Calculated properties

| Formula | Space group | Case | Theory | Result | experiment |
|---|---|---|---|---|---|
| orthorhombic ordered In₀.₄Ga₀.₆P₀.₈As₀.₂ | Imm2 | - | r2SCAN | density ρ 4.645 g/cc; average nearest-neighbor distance 2.410 angstrom; a-axis lattice constant 4.005 angstrom; cell parameter along the b axis 20.01 angstrom; lattice constant c 5.688 angstrom; mean bond length at the Ga site for 4-fold coordination 2.394 angstrom | - |
| Al4AsO3 | I4/mmm | - | r2SCAN | density ρ 3.555 g/cc; average nearest-neighbor distance 2.006 angstrom; a-axis lattice constant 5.088 angstrom; lattice constant c 8.330 angstrom; mean distance d_avg of the 6 nearest atoms from the O site 2.364 angstrom | - |
| tetragonal HfTi₂Ga | P4/mmm | - | PBEsol | density ρ 8.473 g/cc; average nearest-neighbor distance 2.874 angstrom; a-axis lattice constant 4.065 angstrom; lattice constant c 4.079 angstrom; mean distance d_avg of the 12 nearest atoms from the Ga site 2.878 angstrom | - |
| monoclinic ZnPb₂I₆ | C2/m | - | r2SCAN+rVV10 | density ρ 5.783 g/cc; average nearest-neighbor distance 3.001 angstrom; a-axis lattice constant 15.99 angstrom; cell parameter along the b axis 4.362 angstrom; lattice constant c 10.56 angstrom; lattice angle β of the conventional cell 104.6 degrees | - |
| trigonal Mo₃TiV₂C₆ | P3m1 | - | r2SCAN | density ρ 7.172 g/cc; average nearest-neighbor distance 2.134 angstrom; a-axis lattice constant 3.021 angstrom; lattice constant c 14.93 angstrom; mean distance d_avg of the 6 nearest atoms from the Mo site 2.167 angstrom | - |
| Mo | Im-3m | +3% uniaxial strain along [001] | r2SCAN | density ρ 10.04 g/cc; average nearest-neighbor distance 2.743 angstrom; shortest bond length from Mo to its first coordination sphere 2.743 angstrom; longest Mo bond length in the first coordination shell 2.743 angstrom; mean lateral strain ε_lat -0.711 % | unstrained Mo (bc cubic, Im-3m): density = 10.2 g/cm³ (293 K) |
| tetragonal CsKPdBr₄ | I-4m2 | - | HSE06 | density ρ 3.500 g/cc; average nearest-neighbor distance 2.786 angstrom; a-axis lattice constant 7.784 angstrom; lattice constant c 9.364 angstrom; mean bond length at the Cs site for 8-fold coordination 3.626 angstrom; mean bond length at the K site for 8-fold coordination 3.626 angstrom | - |
| tetragonal hafnium germanate | I-4m2 | - | r2SCAN | density ρ 7.159 g/cc; average nearest-neighbor distance 1.923 angstrom; a-axis lattice constant 3.813 angstrom; lattice constant c 10.05 angstrom; mean distance d_avg of the 6 nearest atoms from the Ge site 1.922 angstrom | - |
| tetragonal Co₅AlIn₂ | I4/mmm | - | r2SCAN | density ρ 8.630 g/cc; average nearest-neighbor distance 2.583 angstrom; a-axis lattice constant 5.935 angstrom; lattice constant c 6.023 angstrom; mean bond length at the Al site for 8-fold coordination 2.583 angstrom; mean bond length at the In site for 8-fold coordination 2.583 angstrom | - |
| trigonal HgB₂C₈P₈ | P-3m1 | - | r2SCAN+D3(BJ) | density ρ 2.077 g/cc; average nearest-neighbor distance 1.625 angstrom; a-axis lattice constant 8.851 angstrom; lattice constant c 6.671 angstrom; P-site bond distance averaged over the first neighbor shell 1.561 angstrom | - |
| tetragonal VIrGa | I4mm | - | r2SCAN | density ρ 12.59 g/cc; average nearest-neighbor distance 2.619 angstrom; a-axis lattice constant 2.827 angstrom; lattice constant c 10.33 angstrom; mean distance d_avg of the 14 nearest atoms from the Ir site 2.803 angstrom | - |
| triclinic ordered Cs₀.₇₅K₀.₂₅HO | P1 | - | PBEsol | density ρ 4.195 g/cc; average nearest-neighbor distance 1.593 angstrom; a-axis lattice constant 5.828 angstrom; cell parameter along the b axis 6.078 angstrom; lattice constant c 6.090 angstrom; mean bond length at the Cs site for 11-fold coordination 3.058 angstrom | - |
| Sr2NiO2F2 | I4/mmm | - | r2SCAN | density ρ 5.095 g/cc; average nearest-neighbor distance 2.245 angstrom; a-axis lattice constant 3.912 angstrom; lattice constant c 12.94 angstrom; mean distance d_avg of the 4 nearest atoms from the Ni site 1.956 angstrom | - |
| rhombohedral Hf₂TaTi₃N₆ | R32 | - | r2SCAN | density ρ 10.18 g/cc; average nearest-neighbor distance 2.164 angstrom; a-axis lattice constant 5.227 angstrom; lattice constant c 15.84 angstrom; mean distance d_avg of the 6 nearest atoms from the Ti site 2.161 angstrom | - |
| cubic Mo₃Rh | Pm-3n | - | r2SCAN | density ρ 10.66 g/cc; average nearest-neighbor distance 2.551 angstrom; a-axis lattice constant 4.955 angstrom; mean distance d_avg of the 14 nearest atoms from the Mo site 2.879 angstrom | - |
| orthorhombic ordered Ga₀.₅Al₀.₅N | Pmm2 | - | r2SCAN | density ρ 4.752 g/cc; average nearest-neighbor distance 1.906 angstrom; a-axis lattice constant 3.135 angstrom; cell parameter along the b axis 9.410 angstrom; lattice constant c 4.432 angstrom; mean distance d_avg of the 4 nearest atoms from the N site 1.920 angstrom | - |